adsorbate-free Co (0001) facet, surface Co atom (bonded to 9 Co, and to F of the adsorbate; level with the adsorbate-free surface's top heavy atom; one of 7 alike) beside the adsorbed product of the step WF6 → WF5* + F*, adsorbate coverage of 1.19 per nm² / r2SCAN ΔSCF on r2SCAN+rVV10 geometries (remark: its lab check passed, but had no case like this; its calibration, in a metal, may not carry over; the product may have lower forms; about the mean of a spin-split line) / core-level Co 2p3/2 binding energy (from the Fermi level, calibrated to one measured line) 778.32 eV